First-principles data

LDA predicts that the (110) surface of orthorhombic Ba₅Ca intermetallic (No. 38) (9.1 Å thick layer) (remark: doubtful: the cells may differ in a second way, such as a distortion that only some of them made, so their differences needn't come from the stated change) has an electron work function of 0.72 eV. EV93 predicts that monoclinic RhBi₂ (010) (13.6 Å thick layer) has a calculated bandgap energy of 0.00 eV. In the lab, bulk RhBi2 (phase not stated) shows a band gap of 0 eV (a metal, no gap). PBEsol gives Br substituting for Te (next to 3 Bi) in a sheet of BiSbSeTe2 (12.5% Br) (remark: doubtful) an electron work function of 4.06 eV. vdW-DF2 gives neutral V_C (next to 3 Nb and 1 Si) in trigonal NbTi₂Si₂C₅ (No. 156) (30-atom supercell, referenced to the pure elements) (remark: doubtful: it includes the strain energy of another functional's geometry) an E_form of 0.31 eV. PBEsol predicts that a (100)-oriented film of KNa₂VSe₄ (potassium sodium vanadium selenide) (~11 Å thick, indexed on the ordered crystal's axes, outermost Se replaced by Te) has a CBM depth below vacuum of 4.78 eV. HSE06 gives tetragonal Hg₂SiS₄ (101) (No. 121) (5.0 Å thick layer) a calculated bandgap energy of 3.22 eV. HSE06 gives orthorhombic Hf₄NbMoN₆ (hafnium niobium molybdenum nitride) (No. 38) an atomic volume of 11.1 A^3/atom. PBEsol predicts that a (100) film of TiVAl2 (about 8 Å thick ({110} on the underlying tetragonal axes), with In for the outermost Al) has a magnetization M of 0.01 μB per atom. MACE-MPA-0 (machine-learned potential) gives the (100) surface of tetragonal YCuSb₂ (yttrium copper antimonide) (No. 129) (6.4 Å thick layer) a γ_surf of 0.78 J m⁻². rVV10 gives trigonal Mn₂CoO₆ (manganese cobalt oxide) (No. 162) (remark: doubtful; without LO-TO splitting) a highest-frequency Γ mode without LO–TO splitting of 581 cm^-1. PBEsol gives Zr3C2 (Immm) an atomic volume of 15.3 A^3/atom. PBEsol gives Bi substituting for Mn in MnCo2Sn (Fm-3m) (1 in 8) a density of states N(E) averaged over approximately EF ± 0.4 eV of 0.442 states/eV per atom, a near-EF spin polarization of 34.48 %, a net spin magnetisation per cell of 38.07 μB and a maximum local spin moment of 3.295 μB. DD-r²SCANH predicts that Hf3Zr2SSe9 (P3m1) has a calculated largest spacing between adjacent energy levels near the Fermi level of 1.140 eV and a calculated energy gap between occupied and unoccupied states of 1.140 eV. r²SCAN predicts that neutral V_As (next to 3 Au and 6 Ca) in trigonal CaAuAs (calcium gold arsenide) (No. 157) (simulation box of 27 atoms) has a mean outward relaxation of the nearest neighbours around the defect of -0.062 angstrom and a maximum host-atom displacement of 0.126 angstrom. PBEsol+SOC predicts that the (100) surface of tetragonal TaMnPt₂ intermetallic (No. 139) (3.9 Å thick layer) has a γ_surf of 2.60 J m⁻². PBEsol gives La2Ta2O5Se2 (I4/mmm) a formation energy per atom of -2.64 eV per atom. PET-OMat-S (machine-learned potential) gives triclinic Li₂AlGaTe₂Se₂ (No. 1) a K0 of 31 GPa. HSE06 predicts that trigonal AsTe₂ (10-11) (No. 164) (15.0 Å thick layer) (remark: doubtful: it includes the strain energy of another functional's geometry) has a γ_surf of 0.22 J m⁻². PBEsol gives the (100) surface of tetragonal Co₃Cu₄ intermetallic (No. 107) (3.7 Å thick layer) a density of states N(E) averaged over approximately EF ± 0.2 eV of 0.873 states/eV per atom and a maximum local spin moment of 1.888 μB. HSE12s predicts that the (100) surface of LaPdGe2Si (I4mm) (11.1 Å film) has a density of states N(E) averaged over approximately EF ± 0.2 eV of 0.347 states/eV per atom. PBEsol gives monoclinic Na₅Cl₄Br (No. 12) a lowest ω_opt(Γ) (< 0 if imaginary) of 67.55 cm^-1. PBEsol predicts that the (010) surface of monoclinic Ba₄Ag₂O (barium silver oxide) (No. 11) (11.7 Å thick layer) has a density of states N(E) averaged over approximately EF ± 0.2 eV of 0.734 states/eV per atom. r²SCAN gives the (101) surface of SrCa2Au3 (P4/mmm) (10.3 Å film) an electron work function of 2.99 eV. PET-MAD-S 1.6 (machine-learned potential) gives cubic Nb₃V intermetallic (No. 225) a longitudinal wave velocity of the polycrystalline aggregate of 4.362 km/s, a polycrystalline transverse sound velocity of 1.546 km/s and a θD from the mean sound velocity of 203.0 K. When Nb0.75V0.25 (alloy, Im-3m) is measured, the Debye temperature is 278 K (calorimetric).